DFT results

* mu-W$_6$Co$_7$: r²SCAN formation energy from the elements 0.10 eV/atom
* Bi$_2$TeO$_6$ in R$\bar{3}$: r2SCAN+D3 ρ 7.89 g/cc, energy above the convex hull of competing phases 104 meV atom⁻¹
* AgNbO3 in Pm-3m: HSE06 calculated E$_g$ 2.73 eV; vs measured: AgNbO3 (perovskite): band gap = 2.8 eV
* Hf$_2$Pd$_2$Zn in P4/mbm: PBE magnetic moment 0.00 μB per atom
* NaAgOs$_2$O$_6$ in P2/c: r²SCAN magnetic moment 0.00 μB per atom
* NiPdGe in P$\bar{6}$2m: r²SCAN ρ 9.84 g/cc, energy above the convex hull of competing phases 42 meV atom⁻¹, atomisation energy per atom 4.61 eV/atom, DOS at E$_F$ 0.26 per eV per atom; vs measured: NiPdGe (PbFCl type, P4/nmm): density = 9.74 g/cm³ (X-ray density, X-ray diffraction)
* rutile TiO$_2$: r2SCAN+rVV10 modulus of rigidity 118 GPa, Young's modulus E 305 GPa; vs measured: shear modulus = 115 GPa (rutile), Young's modulus = 283 GPa (rutile, ceramic)
* CaZr$_2$OsCu$_2$ in P$\bar{3}$m1: r²SCAN formation energy from the elements -0.17 eV/atom
* H$_3$AsO$_4$ in P2$_1$: r²SCAN formation energy from the elements -1.08 eV/atom; vs measured: H3AsO4 (phase not stated): formation enthalpy = -906.3 kJ/mol (298 K)
* MnPdO$_4$ in I4$_1$md: r²SCAN magnetic moment 0.00 μB per atom
* KNaPdC$_2$ in P3m1: r²SCAN bulk modulus B 41 GPa
* ScMgNi$_2$Al$_4$ in Amm2: r²SCAN ρ 3.91 g/cc, atomisation energy per atom 4.21 eV/atom, DOS at E$_F$ 0.372 per eV per atom